| Formula | Symmetry | Theory | Modulus of elasticity in shear [GPa] | Young's modulus [GPa] |
|---|---|---|---|---|
| Mg13RuRh6Cu21In | R3, no. 146 | DFT (r2SCAN) | 47 | 125 |
| Be2BPN4 | I-4, no. 82 | DFT (r2SCAN) | 240 | 558 |
| Bi2Se2S | Pnma, no. 62 | r2SCAN+rVV10 | 15 | 41 |
| Co2Pt3O8 | R-3m, no. 166 | r2SCAN+U | 49 | 133 |
| Sc2Si2Te3S3 | P1, no. 1 | r2SCAN+rVV10 | 17 | 41 |
| Hf7TaC8 | Fm-3m, no. 225 | DFT (r2SCAN) | 209 | 493 |
| beta-MnO2 | - | r2SCAN+rVV10 | 109 | 288 |
| Be2GeSiN4 | I-4, no. 82 | DFT (r2SCAN) | 169 | 402 |
| Hf2Te | C2/m, no. 12 | DFT (r2SCAN) | 42 | 109 |
| InAs3O6 | P-1 | DFT (r2SCAN) | 9 | 22 |
| Hf3Os2Sb2 | I4/mmm, no. 139 | DFT (r2SCAN) | 33 | 83 |
| Li2Si2O3Se2 | P2, no. 3 | DFT (r2SCAN) | 18 | 45 |
| Li2Sr3GeSe2 | P-3m1, no. 164 | DFT (r2SCAN) | 24 | 60 |
| SrTa2O6 | P-31m | DFT (r2SCAN) | 47 | 123 |
| Na2H3IO6 | R3, no. 146 | r2SCAN+rVV10 | 28 | 71 |
| beta-OsP4 | - | DFT (r2SCAN) | 126 | 304 |
| PbS2 | P-3m1 | r2SCAN+rVV10 | 15 | 39 |
| Sc10RuRhPd6CuHg | P4/nmm | DFT (r2SCAN) | 45 | 119 |
| Ti5Ru10Sn2Si3 | C2/m | r2SCAN+rVV10 | 140 | 354 |
| Mg4Rh7Sb6 | Im-3m, no. 229 | r2SCAN+rVV10 | 69 | 177 |
| Rb6In2NHS5 | P1, no. 1 | r2SCAN+rVV10 | 9 | 23 |
| RbHg4In2Ga3Se6S6 | P1, no. 1 | DFT (r2SCAN) | 15 | 38 |
| GeSi5C6 | P-4m2 | r2SCAN+rVV10 | 195 | 453 |
| AgCuGaBS4 | P2221, no. 17 | r2SCAN+rVV10 | 36 | 96 |